At the evGW0 from r²SCAN level, Mg2BeN2 (I4/mmm, tetragonal) shows an evGW0 direct band gap of 4.60 eV.

According to r²SCAN+rVV10, InAlTe2I2 (Pc, monoclinic) has a modulus of rigidity of 11 GPa and an E-modulus of 27 GPa.